First-principles data

[DFT-PBEsol] perovskite SrTiO3 with 1 Mg for Ti and 2 Nb for Ti in 8 formula units, lowest arrangement found, stress-free, space group P1, pseudocubic axes a ≤ b ≤ c, single domain at 0 K and fixed strain (remark: the same calculation in r2SCAN+rVV10 missed its lab check; a very soft mode makes the permittivity uncertain along one axis; functionals disagree over twofold along one direction; the cell is polar, so this may be a frozen ferroelectric's response; its symmetry isn't settled; omits the quantum motion that keeps real SrTiO3 non-polar): orientationally averaged static dielectric constant = 316, static k-value in the a direction = 550, static dielectric tensor component ε_bb = 310, static permittivity parallel to the c axis = 90.4
[RPBE] diffusion of the Al vacancy along the Σ5 (210)[001] symmetric tilt grain boundary in CsCl-type RuAl (remark: not checked against measurements; not relaxed in its magnetic state): segregation energy relative to the same defect in bulk RuAl (negative = favourable) = -1.03 eV
[LAK + Boltzmann transport with a constant mean free path] michenerite (BiPdTe), r2SCAN lattice parameters and atomic positions (remark: the same calculation in r2SCAN missed its lab check; without dispersion, so weakly bound layers or chains may lie too far apart; the mean Hall coefficient's sign depends on the scattering that is assumed): ordinary low-field Hall coefficient R_H at 295 K (negative for electrons) = 2.00 ×10⁻¹⁰ m³/C
[r2SCAN+rVV10] amorphous TiO2 with 4.1 OH per 100 Å² of surface, tetrakis(dimethylamido)hafnium adsorbed on a full inhibitor layer of acetylacetone (enol) (bound by Hacac + OH* → C5H7O2* + H2O; 2.0 per nm²), simulation cell cross-section 1.46 nm² (remark: one patch of a glass that a learned potential made): shortest Hf–O distance between the molecule and an inhibitor (Hf in the molecule, O in the inhibitor) = 2.46 Å, shortest distance from the molecule's N to the surface's Ti = 2.26 Å, shortest distance from the molecule's Hf to the surface's O = 2.25 Å, Hf height of the precursor above the pristine layer's top heavy atom = -0.6 Å, net Bader charge on the adsorbed molecule = 0.20 e
[DFT-r2SCAN] amorphous InGaZnO4 of low density (4.75 g/cm³), O atom (bonded to 2 In and 1 Ga; 3.06 Å from the defect) at an O vacancy holding one H (charge -1; as H on metal; the missing O was bonded to 1 In, 2 Ga and 1 Zn; nearest metals Ga at 1.9 Å, Ga at 2.2 Å, In at 2.3 Å, Ga at 2.9 Å and Zn at 3.0 Å) (remark: not checked against measurements; a learned potential made the glass; metals trap two of the electrons, and in HSE06 such forms are almost never as stable as charge +1; without the cell's charged background, about 0.2 eV higher per unit of positive charge; with the core hole its sign may differ): initial-state O 1s core-level shift (CLS) from the mean O binding energy in the defect-free film = 0.17 eV, initial-state O 1s core-level binding energy shift relative to the same atom in the defect-free structure = 0.01 eV
[HSE06 on r2SCAN geometries] P63mc 4H-SiC with 6.25% Ga occupancy of the Si sublattice (3.0×10²¹ cm⁻³), periodic neutral impurity centers of 3m symmetry, hexagonal site with a first shell of 4 C, pristine r2SCAN lattice vectors, non-SOC calculation (remark: not checked against measurements): calculated host E_g without dopants = 3.137 eV
[CCSD(T)//ωB97X-D3(BJ)] gas-phase DEA reaction SeI2 + e⁻ → SeI⁻ + I (remark: not checked against measurements): thermochemical threshold E_th(0 K) = -1.01 eV
[rev-vdW-DF2//r2SCAN+rVV10] amorphous SiO2 with 4.1 OH per 100 Å² of surface, reaction O-H* + Si2Cl6 → O-SiCl3* + SiHCl3, simulation cell cross-section 1.45 nm² (remark: r2SCAN+rVV10 missed its lab check on barriers; a lower path may exist; one patch of a glass that a learned potential made; the slab has a lower form): barrier height measured from the adsorbed state = 1.63 eV, transition-state energy relative to the separated reactants = 0.93 eV
[rev-vdW-DF2] the reaction AlH(CH3)2F* → AlH(CH3)2* + F* on Al-terminated Al3Ta(110): Al–F distance in the transition state, breaking bond = 2.51 Å, TS imaginary mode frequency with a frozen slab (absolute value) = 64 cm⁻¹, q_Bader(ads) at the TS = -1.33 e, E_ZPE(TS) − E_ZPE(IS) = -0.04 eV
[RPBE on rescaled r2SCAN geometries (VASP)] aluminum (Al) (Fm-3m, cubic), Cu substituting for Al at an intrinsic stacking fault (ISF) on (111) (remark: not checked against measurements): E_seg at the site nearest the fault plane, negative for binding = 0.041 eV, E_seg at the most stable site near the fault, negative for binding = -0.022 eV
[transition-state theory on ωB97M-V//r2SCAN+rVV10] amorphous Al2O3 with 7.2 OH per 100 Å² of surface, reaction [C2H3O2]* + Hf(NMe2)4 → NMe2* + [C2H3O2]Hf(NMe2)3* (Hf(NMe2)4 = tetrakis(dimethylamido)hafnium) at a full inhibitor layer of acetic acid (bound by AcOH + OH* → C2H3O2* + H2O; 5.4 per nm²), less one molecule per cell,, 1.11 nm² supercell, gas pressure 10 Pa (remark: not checked against measurements; in the adsorbed product the ligand only bridges to the surface; one patch of a glass that a learned potential made; the reference layer relaxed to a lower form; the slab has a lower form; with estimated vibrations): decadic logarithm of the reverse reaction rate constant, k in s⁻¹, at 250 °C = -0.8
[r2SCAN+rVV10] adsorbed Ni2 cluster on the basal plane of monolayer 1T-HfS2, energetically best mounded or standing shape: minimum Ni-Ni interatomic distance in the cluster = 2.20 Å, shortest bond length to surface S = 2.23 Å, total Bader charge of the cluster = 0.28 e, net Hirshfeld spin moment of the cluster = 2.1 μB, energy to detach the cluster from the support with its shape held frozen (positive if bound) = 2.88 eV
[a collision-limit estimate on ωB97M-V//PBE0-D3(BJ)] gas-phase reaction Fe(CO)4(PF3) → Fe(CO)3(PF3) + CO (remark: not checked against measurements; unsure, as CCSD(T) disagrees): common logarithm of an upper bound on the high-pressure-limit rate constant in s⁻¹ at 200 °C = 3.8, common logarithm of an upper bound on the high-pressure-limit rate constant in s⁻¹ at 300 °C = 6.4, common logarithm of an upper bound on the high-pressure-limit rate constant in s⁻¹ at 400 °C = 8.3
[transition-state theory on optB88-vdW//r2SCAN+rVV10] bare W(110) surface, reaction HfCp(NMe2)3 → C11H22HfN3* + H* (by C-H scission; HfCp(NMe2)3 = (cyclopentadienyl)tris(dimethylamido)hafnium) at a full inhibitor layer of 3-hexyne (bound by hexyne → C6H9* + ½ H2; 3.4 per nm²), 1.48 nm² supercell, gas pressure 10 Pa (remark: not checked against measurements; with estimated vibrations): Arrhenius E_a of the reaction from the adsorbed state at 250 °C = 2.64 eV, common logarithm of the forward reaction rate coefficient (per second, from the adsorbed state) at 250 °C = -17.2, log10 of the reactive sticking coefficient at 250 °C = -27.8
[r2SCAN+rVV10] Mn single atom on free-standing graphene with a V_C defect whose 3 nearest-neighbour atoms are substituted by N, relaxed adsorption geometry (remark: this method missed its lab check): distance from the sheet's mid-plane = 1.51 Å
[LAK on r2SCAN geometries] amorphous oxide with a metal composition of In:Ga:Zn = 1:1:2, O atom (bonded to 2 In and 1 Zn; 2.68 Å from the defect) at interstitial H (charge +1; as a hydroxyl; nearest metals Zn at 2.2 Å, Zn at 2.5 Å, Zn at 2.5 Å, In at 2.7 Å and Zn at 3.1 Å) (remark: such values missed their lab check; a learned potential made the glass): NQCC C_Q for ¹⁷O = 4.51 MHz
[LAK ΔSCF on r2SCAN geometries] amorphous oxide with a metal composition of In:Ga:Zn = 10:1:1, O atom (of a hydroxyl; neighbours In at 2.08 Å (which has 5 O), In at 2.21 Å (6 O); H at 0.983 Å; 0.98 Å from the defect) at interstitial H (charge -1; as a hydroxyl; nearest metals In at 2.5 Å, In at 2.8 Å, In at 2.8 Å, Ga at 2.8 Å and Zn at 2.9 Å) (remark: a learned potential made the glass; it may ionize in a larger cell; metals trap two of the electrons, and in HSE06 such forms are almost never as stable as charge +1; includes a lasting rearrangement of the glass; without the cell's charged background, about 0.2 eV higher per unit of positive charge): O 1s BE shift vs. mean O BE of the defect-free film = 0.86 eV
[DFT-HSE06] hexagonal La2O3 (P-3m1), Cr on La's site, in its lowest form at each charge (remark: the supercell may bias an open shell's anisotropy; not checked against measurements): (+1/0) charge transition level above the VBM at -1.5% hydrostatic volume change = 2.827 eV, (+1/0) charge transition level above the VBM at +1.5% hydrostatic volume change = 2.890 eV, (+1/0) charge transition level above the VBM at -2% biaxial strain in the (001) plane = 2.890 eV, (+1/0) charge transition level above the VBM at -1% strain under uniaxial stress along [100], most favorable defect orientation = 2.798 eV, (+1/0) charge transition level above the VBM at +1% strain under uniaxial stress along [100], most favorable defect orientation = 2.811 eV
[PBEsol ΔSCF on r2SCAN+rVV10 geometries] hydrogen-passivated Si(100)-2×1 surface with a single H on every dimer atom, C atom (in C5H5Mg; bonded to H, 2 C and Mg; one of 5 alike) of the adsorbed product of the step Si-H* + MgCp2 → Si-Mg(C5H5)* + CpH, adsorbate coverage of 0.85 per nm² (remark: its lab check passed, but had no case like this; the product may have lower forms): C 1s BE (vs. E_vac of the adsorbate-free surface, one-point calibration to experiment) = 289.56 eV
[RPBE] a single Cu adatom on Cu(111) with Co in a quarter of its top layer (remark: the same calculation in r2SCAN+rVV10 missed its lab check on metal adatoms; the added element's arrangement is assumed): adsorption energy relative to the free atom (negative = bound) = -2.462 eV
[DD-r2SCAN] β-silicon nitride, Rh_Si defect, lowest-energy configuration for each charge state (remark: the supercell may bias an open shell's anisotropy; not checked against measurements): dΔE_f/dε for (001) in-plane biaxial strain (positive in tension), q = -1, ε_F = 0 at the VBM = -180 meV/%, lowest slope of formation energy vs. tensile strain among defect orientations, uniaxial stress along [100], charge -1, Fermi level at the valence band maximum = -172 meV/%, strain coefficient of the formation energy (tension positive) for uniaxial loading along [100] with free lateral relaxation, most positive over orientations, charge -1, Fermi level at E_V = 18 meV/%
[rev-vdW-DF2 on r2SCAN+rVV10 geometries] single-atom Hf on a suspended graphene sheet with a 4N-substituted divacancy rim (remark: the same calculation in r2SCAN+rVV10 missed its lab check): depth of the deepest binding site below the free-atom energy (positive if bound) = 9.05 eV, transition-state energy relative to the isolated atom, for passage through the sheet = -7.68 eV, energy at the most stable site relative to an adatom on the pristine sheet = -7.43 eV, E_TS for penetration vs. adatom on the pristine sheet = -6.07 eV
[r2SCAN+rVV10//rev-vdW-DF2] hydrogen adatom on oxygen-precovered ruthenium (0001) (10.1 × 10¹⁴ O atoms/cm²), cell cross-section 1.59 nm^2 (remark: the same calculation in rev-vdW-DF2 missed its lab check on clean surfaces): E_form (ref. H2(g)) = -0.50 eV
[DFT-r2SCAN] Ti-terminated rock-salt TiN(111) / C54 TiSi2(001) junction, bottom layer first, surface-cell ratio 7:3, at most 2.3% strain, each crystal's close-packed direction rotated by 18° relative to that of the one below, lattice parameters ordered a < b < c (remark: an idealized interface): interlayer spacing (between the lower TiN and the upper TiSi2) = 2.27 Å, shortest N(lower TiN)–Si(upper TiSi2) interatomic distance = 3.31 Å, shortest N(lower TiN)–Ti(upper TiSi2) interatomic distance = 3.61 Å, shortest Ti(lower TiN)–Si(upper TiSi2) interatomic distance = 2.46 Å, shortest Ti-Ti distance (between the lower TiN and the upper TiSi2) = 2.67 Å